Within DFT (r2SCAN), an O atom (bonded to 1 In, 1 Ga and 1 Zn; 3.13 Å from the defect) at an O vacancy (charge 0; the missing O was bonded to 1 In and 1 Ga; nearest metals In at 1.6 Å, Ga at 1.6 Å, In at 3.2 Å, Zn at 3.6 Å and Ga at 3.8 Å) in low-density non-crystalline InGaZnO4 (mass density 4.75 g/cm³) (remark: such values missed their lab check; a learned potential made the glass) is found to have a ¹⁷O C_Q of 3.78 MHz and an asymmetry ηQ of the quadrupole coupling tensor of 0.14.

Within r2SCAN on HSE06 geometries, Ge in an interstitial position in elemental silicon-I (charge +1, spin 1/2, about C3v symmetry, nucleus: Si with 4 Si at 2.35 to 2.36 Å, 4.51 Å from the atom with the most spin, mean of 3 alike) (remark: this charge is never the stable one; probably depends on the cell's size; the isotropic part lacks core polarization) is found to have an isotropic hyperfine interaction with the ²⁹Si nucleus of -60.2 MHz and a b(²⁹Si) (A∥ = a + 2b) of -1.25 MHz.

A vacancy of O next to a vacancy of O in wurtzite ZnO (space group P63mc) (charge +2, atom: Zn with 2 O at 1.95 to 1.96 Å and 3 Zn at 2.63 to 2.74 Å, 1.5 Å from the defect) was studied in PBEsol ΔSCF on r2SCAN geometries (remark: such values missed their lab check, which had only other elements), where its Zn 2p core-level binding energy shift from the defect-free crystal equals 1.74 eV.

layered hexagonal AlN co-doped with 4.17 cat% Zn and 4.17 cat% Ti, held flat (fully relaxed, single Al44Zn2Ti2N48 SQS) was studied in r2SCAN+rVV10 (remark: the same calculation in HSE06 missed its lab check), where its calculated band gap Eg (counting any defect levels) equals 2.11 eV.